Relaxed structures from a DFT study of RuCp2 adsorbed on bare Ru(10-10)

They can include metastable forms and reference structures, such as a clean host or a free molecule. Learned potentials proposed many of the starting structures, and made any amorphous part.

A slab (C10H10Ru65), relaxed in r2SCAN+rVV10 with the first 32 atoms held:
85
Lattice="10.788 0 0 -5.394 8.5036 0 0 0 29" pbc="T T F"
Ru 0 1.063 5
Ru 2.697 1.063 5
Ru 5.394 1.063 5
Ru 8.091 1.063 5
Ru -2.697 5.315 5
Ru 0 5.315 5
Ru 2.697 5.315 5
Ru 5.394 5.315 5
Ru -1.349 3.189 5.779
Ru 1.349 3.189 5.779
Ru 4.045 3.189 5.779
Ru 6.743 3.189 5.779
Ru -4.045 7.441 5.779
Ru -1.349 7.441 5.779
Ru 1.349 7.441 5.779
Ru 4.045 7.441 5.779
Ru 1.349 1.063 7.336
Ru 4.045 1.063 7.336
Ru 6.743 1.063 7.336
Ru 9.44 1.063 7.336
Ru -1.349 5.315 7.336
Ru 1.349 5.315 7.336
Ru 4.045 5.315 7.336
Ru 6.743 5.315 7.336
Ru 0 3.189 8.114
Ru 2.697 3.189 8.114
Ru 5.394 3.189 8.114
Ru 8.091 3.189 8.114
Ru -2.697 7.441 8.114
Ru 0 7.441 8.114
Ru 2.697 7.441 8.114
Ru 5.394 7.441 8.114
Ru 2.687 1.041 9.697
Ru 0.004 1.061 9.714
Ru 5.391 1.061 9.696
Ru 8.093 1.072 9.698
Ru -2.696 5.318 9.721
Ru -0.008 5.319 9.711
Ru 2.699 5.316 9.697
Ru 5.386 5.307 9.694
Ru 4.016 3.19 10.416
Ru 1.362 7.445 10.439
Ru -1.352 3.195 10.489
Ru 1.344 3.193 10.463
Ru 6.749 3.21 10.472
Ru -4.05 7.424 10.486
Ru -1.35 7.439 10.484
Ru 4.044 7.448 10.485
Ru 1.345 1.056 12.005
Ru 4.015 1.079 11.952
Ru 6.764 1.068 11.977
Ru 9.435 1.075 12.019
Ru -1.327 5.288 12.038
Ru 1.34 5.326 12.01
Ru 4.049 5.314 11.994
Ru 6.744 5.34 12.048
Ru 5.389 3.138 12.706
Ru 0.047 3.17 12.69
Ru 2.659 3.224 12.687
Ru 2.695 7.433 12.676
Ru 5.358 7.433 12.715
Ru 0.05 7.49 12.71
Ru 8.102 3.187 12.754
Ru -2.695 7.41 12.824
H 4.038 2.306 13.562
C 6.044 3.707 14.495
C -1.149 7.564 14.494
H -0.188 8.201 14.475
H 2.937 0.879 14.722
C -2.398 8.301 14.722
H 7.775 2.274 14.842
Ru -3.208 5.388 14.784
C 7.229 3.172 15.145
H 4.653 5.328 15.156
C 5.534 4.735 15.354
C -1.173 6.388 15.379
H -0.322 5.738 15.521
C -3.147 7.506 15.691
H -4.062 7.855 16.15
C -2.256 6.548 16.276
C 7.43 3.861 16.368
C 6.37 4.814 16.501
H 8.218 3.674 17.083
H 6.228 5.484 17.336
H -2.348 6.095 17.251

A slab (C10H10Ru65), relaxed in r2SCAN+rVV10 with the first 32 atoms held:
85
Lattice="10.788 0 0 -5.394 8.5036 0 0 0 29" pbc="T T F"
Ru 0 1.063 5
Ru 2.697 1.063 5
Ru 5.394 1.063 5
Ru 8.091 1.063 5
Ru -2.697 5.315 5
Ru 0 5.315 5
Ru 2.697 5.315 5
Ru 5.394 5.315 5
Ru -1.349 3.189 5.779
Ru 1.349 3.189 5.779
Ru 4.045 3.189 5.779
Ru 6.743 3.189 5.779
Ru -4.045 7.441 5.779
Ru -1.349 7.441 5.779
Ru 1.349 7.441 5.779
Ru 4.045 7.441 5.779
Ru 1.349 1.063 7.336
Ru 4.045 1.063 7.336
Ru 6.743 1.063 7.336
Ru 9.44 1.063 7.336
Ru -1.349 5.315 7.336
Ru 1.349 5.315 7.336
Ru 4.045 5.315 7.336
Ru 6.743 5.315 7.336
Ru 0 3.189 8.114
Ru 2.697 3.189 8.114
Ru 5.394 3.189 8.114
Ru 8.091 3.189 8.114
Ru -2.697 7.441 8.114
Ru 0 7.441 8.114
Ru 2.697 7.441 8.114
Ru 5.394 7.441 8.114
Ru -0.003 1.066 9.703
Ru 2.7 1.066 9.703
Ru 5.398 1.071 9.709
Ru 8.087 1.071 9.709
Ru -2.698 5.309 9.706
Ru -0.003 5.312 9.704
Ru 2.701 5.312 9.704
Ru 5.395 5.309 9.706
Ru -1.352 3.189 10.479
Ru 1.349 3.188 10.48
Ru 4.049 3.189 10.48
Ru 6.743 3.193 10.494
Ru -4.045 7.446 10.457
Ru -1.348 7.441 10.461
Ru 1.349 7.437 10.458
Ru 4.045 7.441 10.461
Ru 6.743 1.039 12.005
Ru 1.349 1.058 12.019
Ru 4.042 1.061 12.014
Ru 9.444 1.061 12.013
Ru -1.345 5.313 12.013
Ru 1.349 5.321 12.02
Ru 4.043 5.313 12.014
Ru 6.742 5.343 12
Ru 0.031 3.19 12.685
Ru 2.667 3.19 12.687
Ru 5.397 3.187 12.748
Ru 8.089 3.188 12.747
Ru -2.69 7.439 12.677
Ru -0.007 7.441 12.676
Ru 2.705 7.441 12.676
Ru 5.387 7.439 12.678
C 6.021 3.948 14.906
C 7.484 3.952 14.902
H -2.69 4.836 14.973
H 5.403 4.831 14.977
C 5.583 2.559 15.062
C 7.928 2.564 15.057
C 6.758 1.74 15.226
H 4.569 2.226 15.224
H 8.945 2.236 15.216
H 6.761 0.662 15.301
Ru 6.759 3.157 16.834
H -2.648 5.192 18.409
H 5.444 5.229 18.424
C 7.493 4.335 18.514
C 6.068 4.354 18.522
H 8.94 2.63 18.685
H 4.578 2.689 18.706
C 5.609 3.006 18.668
C 7.918 2.975 18.657
C 6.753 2.156 18.762
H 6.739 1.084 18.879

A slab (C10H10Ru65), relaxed in r2SCAN+rVV10 with the first 32 atoms held:
85
Lattice="10.788 0 0 -5.394 8.5036 0 0 0 29" pbc="T T F"
Ru 0 1.063 5
Ru 2.697 1.063 5
Ru 5.394 1.063 5
Ru 8.091 1.063 5
Ru -2.697 5.315 5
Ru 0 5.315 5
Ru 2.697 5.315 5
Ru 5.394 5.315 5
Ru -1.349 3.189 5.779
Ru 1.349 3.189 5.779
Ru 4.045 3.189 5.779
Ru 6.743 3.189 5.779
Ru -4.045 7.441 5.779
Ru -1.349 7.441 5.779
Ru 1.349 7.441 5.779
Ru 4.045 7.441 5.779
Ru 1.349 1.063 7.336
Ru 4.045 1.063 7.336
Ru 6.743 1.063 7.336
Ru 9.44 1.063 7.336
Ru -1.349 5.315 7.336
Ru 1.349 5.315 7.336
Ru 4.045 5.315 7.336
Ru 6.743 5.315 7.336
Ru 0 3.189 8.114
Ru 2.697 3.189 8.114
Ru 5.394 3.189 8.114
Ru 8.091 3.189 8.114
Ru -2.697 7.441 8.114
Ru 0 7.441 8.114
Ru 2.697 7.441 8.114
Ru 5.394 7.441 8.114
Ru 0.01 1.067 9.704
Ru 2.699 1.075 9.716
Ru 5.389 1.07 9.704
Ru 8.084 1.058 9.701
Ru -2.702 5.309 9.709
Ru -0.012 5.319 9.684
Ru 2.698 5.308 9.717
Ru 5.398 5.311 9.682
Ru -1.37 7.437 10.428
Ru -1.345 3.183 10.475
Ru 1.356 3.203 10.489
Ru 4.043 3.203 10.498
Ru 6.74 3.193 10.462
Ru -4.051 7.433 10.472
Ru 1.331 7.428 10.469
Ru 4.053 7.422 10.478
Ru 4.034 1.046 11.981
Ru 9.452 1.048 12.003
Ru 1.351 1.066 12.013
Ru 6.769 1.079 11.971
Ru -1.339 5.308 12.001
Ru 1.369 5.277 12.023
Ru 6.75 5.314 12.012
Ru 4.03 5.329 12.057
Ru -0.039 3.184 12.706
Ru 8.131 3.187 12.674
Ru -2.726 7.423 12.671
Ru -0.005 7.431 12.719
Ru 5.427 7.437 12.701
Ru 2.712 7.476 12.687
Ru 2.714 3.152 12.834
Ru 5.419 3.24 12.757
H 5.445 0.527 13.291
Ru 2.588 5.501 14.369
C 0.789 6.928 14.523
C 3.709 2.138 14.632
C 5.162 2.389 14.677
H 7.753 0.04 14.821
H 3.291 1.147 14.767
H 5.876 1.61 14.914
C 5.342 3.789 14.915
C 1.964 7.568 15.103
C 3.055 3.301 15.179
H 6.279 4.221 15.243
H -0.218 5.032 15.16
C 0.581 5.742 15.32
C 4.057 4.345 15.408
H 2.153 3.179 15.762
C 2.428 6.807 16.209
H 4.121 4.82 16.385
C 1.551 5.698 16.359
H 3.277 7.045 16.831
H 1.638 4.932 17.116

A slab (C10H10Ru65), relaxed in r2SCAN+rVV10 with the first 32 atoms held:
85
Lattice="10.788 0 0 -5.394 8.5036 0 0 0 29" pbc="T T F"
Ru 0 1.063 5
Ru 2.697 1.063 5
Ru 5.394 1.063 5
Ru 8.091 1.063 5
Ru -2.697 5.315 5
Ru 0 5.315 5
Ru 2.697 5.315 5
Ru 5.394 5.315 5
Ru -1.349 3.189 5.779
Ru 1.349 3.189 5.779
Ru 4.045 3.189 5.779
Ru 6.743 3.189 5.779
Ru -4.045 7.441 5.779
Ru -1.349 7.441 5.779
Ru 1.349 7.441 5.779
Ru 4.045 7.441 5.779
Ru 1.349 1.063 7.336
Ru 4.045 1.063 7.336
Ru 6.743 1.063 7.336
Ru 9.44 1.063 7.336
Ru -1.349 5.315 7.336
Ru 1.349 5.315 7.336
Ru 4.045 5.315 7.336
Ru 6.743 5.315 7.336
Ru 0 3.189 8.114
Ru 2.697 3.189 8.114
Ru 5.394 3.189 8.114
Ru 8.091 3.189 8.114
Ru -2.697 7.441 8.114
Ru 0 7.441 8.114
Ru 2.697 7.441 8.114
Ru 5.394 7.441 8.114
Ru 0.004 1.055 9.709
Ru 2.693 1.055 9.709
Ru 5.392 1.061 9.702
Ru 8.094 1.061 9.703
Ru -2.697 5.322 9.706
Ru -0.003 5.318 9.704
Ru 2.701 5.319 9.704
Ru 5.395 5.322 9.706
Ru -1.348 3.189 10.461
Ru 1.349 3.193 10.458
Ru 4.045 3.189 10.461
Ru 6.743 3.184 10.456
Ru -4.045 7.436 10.494
Ru -1.351 7.441 10.479
Ru 1.349 7.442 10.479
Ru 4.049 7.441 10.479
Ru 1.348 1.088 12.005
Ru 4.05 1.065 12.013
Ru 6.743 1.068 12.019
Ru 9.436 1.065 12.013
Ru -1.345 5.317 12.014
Ru 1.349 5.309 12.019
Ru 4.042 5.317 12.014
Ru 6.743 5.287 11.999
Ru -0.008 3.189 12.675
Ru 2.705 3.189 12.675
Ru 5.387 3.191 12.677
Ru 8.098 3.192 12.677
Ru -2.699 7.445 12.746
Ru 0.031 7.439 12.686
Ru 2.667 7.44 12.686
Ru 5.397 7.44 12.748
C -3.297 6.693 14.896
C 6.027 6.675 14.899
H -2.67 5.818 14.975
H 5.422 5.784 14.973
C -2.875 8.088 15.05
C 5.568 8.057 15.056
C 1.337 0.391 15.221
H -1.864 8.433 15.209
H 4.549 8.374 15.221
H 1.322 1.468 15.296
Ru -4.035 7.48 16.829
H 5.724 5.242 18.412
H -2.402 5.669 18.431
C 6.213 6.198 18.515
C -3.167 6.425 18.523
C 5.564 7.466 18.644
H 4.498 7.633 18.661
C -2.945 7.832 18.667
H -1.983 8.321 18.71
C -4.218 8.473 18.75
H 1.005 1.029 18.86

A slab (C10H10Ru65), relaxed in r2SCAN+rVV10 with the first 32 atoms held:
85
Lattice="10.788 0 0 -5.394 8.5036 0 0 0 29" pbc="T T F"
Ru 0 1.063 5
Ru 2.697 1.063 5
Ru 5.394 1.063 5
Ru 8.091 1.063 5
Ru -2.697 5.315 5
Ru 0 5.315 5
Ru 2.697 5.315 5
Ru 5.394 5.315 5
Ru -1.349 3.189 5.779
Ru 1.349 3.189 5.779
Ru 4.045 3.189 5.779
Ru 6.743 3.189 5.779
Ru -4.045 7.441 5.779
Ru -1.349 7.441 5.779
Ru 1.349 7.441 5.779
Ru 4.045 7.441 5.779
Ru 1.349 1.063 7.336
Ru 4.045 1.063 7.336
Ru 6.743 1.063 7.336
Ru 9.44 1.063 7.336
Ru -1.349 5.315 7.336
Ru 1.349 5.315 7.336
Ru 4.045 5.315 7.336
Ru 6.743 5.315 7.336
Ru 0 3.189 8.114
Ru 2.697 3.189 8.114
Ru 5.394 3.189 8.114
Ru 8.091 3.189 8.114
Ru -2.697 7.441 8.114
Ru 0 7.441 8.114
Ru 2.697 7.441 8.114
Ru 5.394 7.441 8.114
Ru 0.003 1.067 9.704
Ru 2.698 1.07 9.706
Ru 5.393 1.07 9.706
Ru 8.088 1.066 9.704
Ru -2.7 5.312 9.703
Ru 0.003 5.312 9.703
Ru 2.701 5.307 9.709
Ru 5.39 5.307 9.709
Ru -1.349 3.19 10.479
Ru 1.352 3.189 10.479
Ru 4.046 3.185 10.494
Ru 6.739 3.189 10.479
Ru -4.046 7.441 10.461
Ru -1.349 7.436 10.456
Ru 1.349 7.441 10.461
Ru 4.046 7.445 10.458
Ru 4.046 1.035 11.999
Ru 1.345 1.065 12.014
Ru 6.746 1.066 12.014
Ru 9.44 1.058 12.019
Ru -1.348 5.32 12.019
Ru 1.345 5.317 12.013
Ru 4.045 5.339 12.005
Ru 6.747 5.317 12.013
Ru -0.031 3.188 12.686
Ru 2.7 3.189 12.747
Ru 5.391 3.192 12.747
Ru 8.122 3.188 12.686
Ru -2.704 7.443 12.677
Ru 0.007 7.443 12.677
Ru 2.689 7.44 12.675
Ru 5.402 7.44 12.675
C 3.32 2.421 14.894
C 4.785 2.434 14.896
H 2.712 1.532 14.967
H 5.409 1.557 14.973
C 2.867 3.805 15.054
C 5.212 3.827 15.056
H 1.849 4.126 15.217
H 6.224 4.167 15.218
C 4.032 4.637 15.226
H 4.022 5.714 15.303
Ru 4.043 3.216 16.829
H 2.927 1.011 18.396
H 5.603 1.337 18.426
C 3.452 1.947 18.505
C 4.866 2.12 18.52
C 2.849 3.238 18.64
H 1.79 3.443 18.656
C 5.141 3.518 18.672
H 6.12 3.97 18.72
C 3.893 4.206 18.755
H 3.761 5.27 18.87

A slab (C10H10Ru65), relaxed in r2SCAN+rVV10 with the first 32 atoms held:
85
Lattice="10.788 0 0 -5.394 8.5036 0 0 0 29" pbc="T T F"
Ru 0 1.063 5
Ru 2.697 1.063 5
Ru 5.394 1.063 5
Ru 8.091 1.063 5
Ru -2.697 5.315 5
Ru 0 5.315 5
Ru 2.697 5.315 5
Ru 5.394 5.315 5
Ru -1.349 3.189 5.779
Ru 1.349 3.189 5.779
Ru 4.045 3.189 5.779
Ru 6.743 3.189 5.779
Ru -4.045 7.441 5.779
Ru -1.349 7.441 5.779
Ru 1.349 7.441 5.779
Ru 4.045 7.441 5.779
Ru 1.349 1.063 7.336
Ru 4.045 1.063 7.336
Ru 6.743 1.063 7.336
Ru 9.44 1.063 7.336
Ru -1.349 5.315 7.336
Ru 1.349 5.315 7.336
Ru 4.045 5.315 7.336
Ru 6.743 5.315 7.336
Ru 0 3.189 8.114
Ru 2.697 3.189 8.114
Ru 5.394 3.189 8.114
Ru 8.091 3.189 8.114
Ru -2.697 7.441 8.114
Ru 0 7.441 8.114
Ru 2.697 7.441 8.114
Ru 5.394 7.441 8.114
Ru 0.002 1.061 9.693
Ru 2.692 1.054 9.703
Ru 5.39 1.068 9.702
Ru 8.085 1.058 9.701
Ru -2.69 5.328 9.694
Ru -0.006 5.314 9.7
Ru 2.684 5.318 9.667
Ru 5.393 5.312 9.713
Ru -1.365 3.181 10.458
Ru 1.343 3.185 10.455
Ru 4.048 3.194 10.452
Ru 6.751 3.194 10.477
Ru -4.048 7.437 10.477
Ru -1.355 7.443 10.466
Ru 4.044 7.439 10.463
Ru 1.331 7.451 10.47
Ru 1.385 5.315 11.915
Ru 6.718 1.048 12.007
Ru 9.436 1.04 12.001
Ru 1.307 1.093 12
Ru 4.069 1.09 12.002
Ru -1.401 5.304 11.992
Ru 4.066 5.312 12.005
Ru 6.717 5.305 12.025
Ru 5.406 3.169 12.739
Ru 8.123 3.168 12.687
Ru 5.364 7.477 12.698
Ru 2.703 3.166 12.751
Ru 0 3.253 12.765
Ru -2.704 7.401 12.822
Ru 0.029 7.378 12.771
Ru 2.694 7.474 12.761
H 2.688 0.694 13.273
C 1.069 4.571 13.976
C 1.083 6.048 13.98
H 5.144 3.724 14.43
Ru 5.299 5.437 14.375
H -2.423 7.273 14.539
C 2.311 4.116 14.622
C 2.323 6.477 14.644
C -3.532 6.695 14.672
H -2.741 4.65 15.149
C 3.112 5.289 15.068
H -4.94 8.419 15.072
H 2.328 3.208 15.23
H 2.356 7.39 15.244
C 7.294 5.404 15.337
C -4.674 7.385 15.264
H 3.344 5.252 16.133
C 5.559 6.571 16.291
C 6.296 5.36 16.36
H 4.718 6.843 16.911
H 6.13 4.547 17.049

A slab (C10H10Ru65), relaxed in r2SCAN+rVV10 with the first 32 atoms held:
85
Lattice="10.788 0 0 -5.394 8.5036 0 0 0 29" pbc="T T F"
Ru 0 1.063 5
Ru 2.697 1.063 5
Ru 5.394 1.063 5
Ru 8.091 1.063 5
Ru -2.697 5.315 5
Ru 0 5.315 5
Ru 2.697 5.315 5
Ru 5.394 5.315 5
Ru -1.349 3.189 5.779
Ru 1.349 3.189 5.779
Ru 4.045 3.189 5.779
Ru 6.743 3.189 5.779
Ru -4.045 7.441 5.779
Ru -1.349 7.441 5.779
Ru 1.349 7.441 5.779
Ru 4.045 7.441 5.779
Ru 1.349 1.063 7.336
Ru 4.045 1.063 7.336
Ru 6.743 1.063 7.336
Ru 9.44 1.063 7.336
Ru -1.349 5.315 7.336
Ru 1.349 5.315 7.336
Ru 4.045 5.315 7.336
Ru 6.743 5.315 7.336
Ru 0 3.189 8.114
Ru 2.697 3.189 8.114
Ru 5.394 3.189 8.114
Ru 8.091 3.189 8.114
Ru -2.697 7.441 8.114
Ru 0 7.441 8.114
Ru 2.697 7.441 8.114
Ru 5.394 7.441 8.114
Ru 0.003 1.068 9.705
Ru 2.689 1.065 9.692
Ru 5.396 1.07 9.689
Ru 8.088 1.066 9.701
Ru -2.71 5.318 9.714
Ru 0.012 5.313 9.711
Ru 2.695 5.322 9.702
Ru 5.394 5.316 9.704
Ru 1.337 7.446 10.42
Ru -1.349 3.188 10.475
Ru 1.361 3.186 10.476
Ru 4.042 3.18 10.483
Ru 6.737 3.183 10.475
Ru -4.052 7.437 10.454
Ru -1.346 7.445 10.497
Ru 4.046 7.433 10.474
Ru 1.331 1.034 11.986
Ru 6.756 1.03 11.981
Ru 4.048 1.069 12.017
Ru 9.445 1.059 12.004
Ru -1.345 5.311 12.028
Ru 1.334 5.329 12
Ru 4.024 5.31 11.974
Ru 6.779 5.311 12.001
Ru -0.023 3.186 12.675
Ru 8.132 3.175 12.68
Ru -0.01 7.447 12.727
Ru 5.397 7.425 12.721
Ru -2.679 7.453 12.725
Ru 2.706 7.51 12.741
Ru 5.414 3.242 12.809
Ru 2.689 3.267 12.786
H -1.346 6.639 13.702
H 5.737 4.639 13.908
C 4.056 1.56 13.961
C 2.84 2.101 14.568
Ru 4.134 4.928 14.628
C 3.232 7.038 14.629
H 1.937 1.509 14.678
C 5.198 2.119 14.664
H 5.387 7.846 14.684
H 6.126 1.573 14.798
C 4.626 7.106 15.03
C 3.258 3.066 15.574
H 1.556 5.909 15.597
C 2.597 6.2 15.607
C 4.683 3.067 15.668
C 4.836 6.338 16.217
H 2.588 3.389 16.358
H 5.24 3.329 16.559
C 3.568 5.809 16.581
H 5.76 6.24 16.766
H 3.384 5.189 17.446

A slab (C10H10Ru65), relaxed in r2SCAN+rVV10 with the first 32 atoms held:
85
Lattice="10.788 0 0 -5.394 8.5036 0 0 0 29" pbc="T T F"
Ru 0 1.063 5
Ru 2.697 1.063 5
Ru 5.394 1.063 5
Ru 8.091 1.063 5
Ru -2.697 5.315 5
Ru 0 5.315 5
Ru 2.697 5.315 5
Ru 5.394 5.315 5
Ru -1.349 3.189 5.779
Ru 1.349 3.189 5.779
Ru 4.045 3.189 5.779
Ru 6.743 3.189 5.779
Ru -4.045 7.441 5.779
Ru -1.349 7.441 5.779
Ru 1.349 7.441 5.779
Ru 4.045 7.441 5.779
Ru 1.349 1.063 7.336
Ru 4.045 1.063 7.336
Ru 6.743 1.063 7.336
Ru 9.44 1.063 7.336
Ru -1.349 5.315 7.336
Ru 1.349 5.315 7.336
Ru 4.045 5.315 7.336
Ru 6.743 5.315 7.336
Ru 0 3.189 8.114
Ru 2.697 3.189 8.114
Ru 5.394 3.189 8.114
Ru 8.091 3.189 8.114
Ru -2.697 7.441 8.114
Ru 0 7.441 8.114
Ru 2.697 7.441 8.114
Ru 5.394 7.441 8.114
Ru -0.008 1.056 9.713
Ru 2.696 1.071 9.706
Ru 5.4 1.05 9.709
Ru 8.094 1.055 9.705
Ru -2.67 5.319 9.668
Ru 0.009 5.313 9.715
Ru 2.697 5.318 9.689
Ru 5.395 5.323 9.7
Ru -1.36 3.189 10.455
Ru 1.349 3.19 10.492
Ru 4.059 3.2 10.464
Ru 6.75 3.196 10.461
Ru -4.031 7.437 10.453
Ru -1.35 7.447 10.481
Ru 1.371 7.442 10.485
Ru 4.045 7.43 10.484
Ru 1.334 1.031 12.011
Ru 4.034 1.075 12.013
Ru 6.723 1.073 11.989
Ru 9.435 1.085 11.989
Ru -1.341 5.316 11.996
Ru 1.345 5.328 11.997
Ru 4.045 5.284 12.021
Ru 6.752 5.333 11.953
Ru 0.035 3.17 12.707
Ru 2.647 3.175 12.719
Ru 5.38 3.183 12.686
Ru 8.078 3.215 12.714
Ru -2.67 7.436 12.713
Ru -0.039 7.439 12.685
Ru 5.4 7.405 12.773
Ru 2.659 7.461 12.861
H 1.33 3.235 13.966
Ru 5.792 5.232 14.306
C 4.313 6.56 14.6
H 8.417 3.37 14.715
C 2.868 6.351 14.743
C 8.614 0.104 14.842
H 2.41 5.376 14.828
C 4.539 7.99 14.756
H 8.444 1.16 14.988
C 2.231 7.603 15.012
C 7.547 3.942 15.111
H -5.354 8.457 15.157
H 1.208 7.761 15.328
H 5.959 2.388 15.431
H -2.294 5.944 15.416
C 6.316 3.394 15.606
C -3.132 5.286 15.596
C 5.677 4.384 16.391
C 6.507 5.555 16.386
H 4.731 4.274 16.899
H 6.297 6.479 16.901

A slab (C10H10Ru65), relaxed in rev-vdW-DF2 with the first 32 atoms held:
85
Lattice="10.8452 0 0 -5.4226 8.5487 0 0 0 29.1537" pbc="T T F"
Ru 0 1.069 5.027
Ru 2.711 1.069 5.027
Ru 5.423 1.069 5.027
Ru 8.134 1.069 5.027
Ru -2.711 5.343 5.027
Ru 0 5.343 5.027
Ru 2.711 5.343 5.027
Ru 5.423 5.343 5.027
Ru -1.356 3.206 5.81
Ru 1.356 3.206 5.81
Ru 4.066 3.206 5.81
Ru 6.779 3.206 5.81
Ru -4.066 7.48 5.81
Ru -1.356 7.48 5.81
Ru 1.356 7.48 5.81
Ru 4.066 7.48 5.81
Ru 1.356 1.069 7.375
Ru 4.066 1.069 7.375
Ru 6.779 1.069 7.375
Ru 9.49 1.069 7.375
Ru -1.356 5.343 7.375
Ru 1.356 5.343 7.375
Ru 4.066 5.343 7.375
Ru 6.779 5.343 7.375
Ru 0 3.206 8.157
Ru 2.711 3.206 8.157
Ru 5.423 3.206 8.157
Ru 8.134 3.206 8.157
Ru -2.711 7.48 8.157
Ru 0 7.48 8.157
Ru 2.711 7.48 8.157
Ru 5.423 7.48 8.157
Ru -0.003 1.072 9.749
Ru 2.714 1.072 9.749
Ru 5.426 1.076 9.755
Ru 8.13 1.076 9.755
Ru -2.712 5.337 9.752
Ru -0.004 5.339 9.75
Ru 2.715 5.339 9.75
Ru 5.424 5.337 9.752
Ru -1.36 3.206 10.531
Ru 1.356 3.205 10.529
Ru 4.072 3.205 10.531
Ru 6.778 3.21 10.546
Ru -4.067 7.486 10.507
Ru -1.355 7.48 10.511
Ru 1.356 7.476 10.508
Ru 4.067 7.48 10.511
Ru 6.779 1.043 12.063
Ru 1.356 1.063 12.077
Ru 4.062 1.067 12.072
Ru 9.494 1.067 12.072
Ru -1.352 5.341 12.072
Ru 1.356 5.349 12.078
Ru 4.064 5.341 12.072
Ru 6.778 5.373 12.057
Ru -2.705 7.478 12.744
Ru -0.007 7.48 12.742
Ru 2.719 7.48 12.742
Ru 5.416 7.478 12.744
Ru 0.031 3.207 12.752
Ru 2.68 3.207 12.752
Ru 5.425 3.204 12.813
Ru 8.131 3.205 12.813
C 6.042 3.976 14.954
C 7.513 3.979 14.953
H -2.715 4.871 15.034
H 5.421 4.865 15.037
C 5.603 2.579 15.117
C 7.959 2.584 15.116
C 6.783 1.758 15.287
H 4.582 2.245 15.289
H 8.981 2.255 15.287
H 6.785 0.673 15.364
Ru 6.781 3.184 16.893
H 5.365 5.199 18.495
H -2.771 5.291 18.485
C 6.035 4.348 18.588
C 7.464 4.397 18.583
C 5.638 2.974 18.731
C 7.954 3.053 18.721
C 6.825 2.176 18.824
H 4.616 2.605 18.771
H 8.999 2.755 18.75
H 6.863 1.096 18.942

A slab (C10H10Ru65), relaxed in vdW-DF2 with the first 32 atoms held:
85
Lattice="11.1785 0 0 -5.5893 8.8114 0 0 0 30.0498" pbc="T T F"
Ru 0 1.101 5.181
Ru 2.795 1.101 5.181
Ru 5.589 1.101 5.181
Ru 8.384 1.101 5.181
Ru -2.795 5.507 5.181
Ru 0 5.507 5.181
Ru 2.795 5.507 5.181
Ru 5.589 5.507 5.181
Ru -1.398 3.304 5.988
Ru 1.398 3.304 5.988
Ru 4.191 3.304 5.988
Ru 6.987 3.304 5.988
Ru -4.191 7.71 5.988
Ru -1.398 7.71 5.988
Ru 1.398 7.71 5.988
Ru 4.191 7.71 5.988
Ru 1.398 1.101 7.602
Ru 4.191 1.101 7.602
Ru 6.987 1.101 7.602
Ru 9.782 1.101 7.602
Ru -1.398 5.507 7.602
Ru 1.398 5.507 7.602
Ru 4.191 5.507 7.602
Ru 6.987 5.507 7.602
Ru 0 3.304 8.408
Ru 2.795 3.304 8.408
Ru 5.589 3.304 8.408
Ru 8.384 3.304 8.408
Ru -2.795 7.71 8.408
Ru 0 7.71 8.408
Ru 2.795 7.71 8.408
Ru 5.589 7.71 8.408
Ru -0.002 1.105 10.05
Ru 2.796 1.105 10.05
Ru -0.002 5.504 10.05
Ru 2.797 5.505 10.05
Ru 5.591 1.104 10.054
Ru 8.382 1.104 10.054
Ru -2.795 5.506 10.052
Ru 5.589 5.506 10.052
Ru 1.397 3.305 10.848
Ru -4.192 7.716 10.833
Ru -1.397 7.711 10.836
Ru 1.397 7.707 10.834
Ru 4.191 7.712 10.836
Ru -1.405 3.305 10.86
Ru 4.198 3.305 10.859
Ru 6.986 3.307 10.86
Ru 6.987 1.085 12.446
Ru 6.986 5.53 12.437
Ru 1.397 1.096 12.46
Ru 4.187 1.096 12.455
Ru 9.785 1.095 12.456
Ru -1.394 5.515 12.457
Ru 1.397 5.514 12.459
Ru 4.188 5.515 12.455
Ru 0.021 3.306 13.142
Ru 2.771 3.306 13.141
Ru -2.793 7.709 13.146
Ru -0.002 7.711 13.145
Ru 2.796 7.711 13.145
Ru 5.587 7.709 13.146
Ru 5.578 3.3 13.163
Ru 8.397 3.3 13.161
H -2.923 4.741 15.721
H 5.548 4.68 15.693
C 6.195 3.825 15.81
C 7.646 3.859 15.834
H 4.766 2.111 16.142
C 5.783 2.467 16.096
C 8.112 2.522 16.129
H 9.143 2.215 16.205
C 6.964 1.676 16.296
H 6.987 0.613 16.475
Ru 6.902 3.266 17.887
H 5.351 5.353 19.351
H -3.137 5.598 19.363
C 6.059 4.559 19.529
C 7.487 4.689 19.534
C 5.736 3.186 19.805
C 8.05 3.397 19.813
H 4.744 2.772 19.881
H 9.1 3.167 19.895
C 6.967 2.469 19.985
H 7.062 1.421 20.219
